First-principles data

Within r2SCAN on HSE06 geometries, interstitial hydrogen next to gallium at the tin position in rutile SnO₂ (charge +1, spin 1/2, about C1 symmetry, nucleus: Sn with 6 O at 2.00 to 2.18 Å, 2.18 Å from the atom with the most spin) (remark: the isotropic part lacks core polarization) is found to have an a_iso(¹¹⁹Sn) of 129 MHz and a ¹¹⁹Sn dipolar hyperfine coupling T (A∥ = a_iso + 2T) of 4.60 MHz.